Calculations on trigonal AlCuNi (P3m1) with vdW-DF-C09 yield a DOS near E$_F$ (about ±0.4 eV) of 0.598 states/eV per atom. Calculations on cubic Sn$_4$GeC$_3$ (P$\bar{4}$3m) with GGA-PBE yield a unit-cell edge length a of 5.382 Å. With r²SCAN, we obtain for rhombohedral ordered In$_{0.25}$Ga$_{0.5}$Al$_{0.25}$Sb (R3m) a unit-cell edge length a of 4.420 Å, a unit cell dimension c of 43.34 Å, a ρ of 5.220 g cm⁻³, an average nearest-neighbour interatomic distance of 2.679 Å and a shortest interatomic distance of 2.650 Å. With RPBE, we obtain for a (10-10) film of NbTa$_2$N$_3$ (about 14 Å thick (on the ordered crystal's own axes), with C for the outermost N) an electron work function of 4.3 eV. Calculations on the zinc-blende indium phosphide(110) surface (F$\bar{4}$3m) (6.3 Å film) with GGA-PBEsol yield a calculated band-gap energy of 0.7 eV. Experimentally, bulk InP (zinc blende, F-43m) has a band gap of 1.34 eV (300 K). With LDA, we obtain for B2 CoFe (Pm-3m) a magnetic moment per atom of 2.1 μ_B/atom. Experimentally, CoFe (Pm-3m) has a saturation moment per atom of 2.4 μB (nearly complete atomic order). With HSE, we obtain for a sheet of rhombohedral GeSb$_2$Se$_2$Te$_2$ (R3m) (1 layer) (remark: doubtful) an electron affinity of 5.0 eV. With GGA-PBE, we obtain for LaCo3NiZn (P-6m2) a DOS near E$_F$ (about ±0.4 eV) of 1.057 states/eV per atom, a spin polarisation of the electronic states near the Fermi level of -56.36 % and a highest spin moment of any atom of 1.242 Bohr magnetons. Calculations on a sheet of monoclinic BiSb$_3$Te$_6$ (Cm) (1 layer) with PBE+D3(BJ) yield an electron affinity of 4.2 eV. Calculations on the (11-20) surface of GaAl2AsSb2 (P3m1) (4.3 Å film) with HSE06@PBE yield an electron affinity of 3.4 eV. With GGA-PBEsol, we obtain for a (110) film of LiAl (about 11 Å thick, with Ag for the outermost Li) (remark: doubtful) a DOS near E$_F$ (about ±0.2 eV) of 0.229 states/eV per atom. Calculations on a sheet of alpha-titanium trichloride (1 layer) with rev-vdW-DF2 yield an electron work function of 5.4 eV. With MACE-MPA-0+D3(BJ) (machine-learned potential), we obtain for a sheet of orthorhombic ordered SnS$_{1.5}$Se$_{0.5}$ (Pmc2$_1$) (2 layers) a cleavage energy E$_{cl}$ of 0.4 J/m^2. With r²SCAN, we obtain for the tetragonal Hf$_2$LaKO$_6$(100) surface (I$\bar{4}$2m) (11.4 Å film) an ionisation energy of 6.1 eV. With GGA-PBE, we obtain for pilsenite (Bi$_4$Te$_3$) (R$\bar{3}$m) a formation energy per atom of -0.2 eV per atom. Calculations on orthorhombic PtNiFe$_4$Co$_6$ (Fmm2) with r²SCAN yield a magnetic moment per atom of 1.9 μ_B/atom.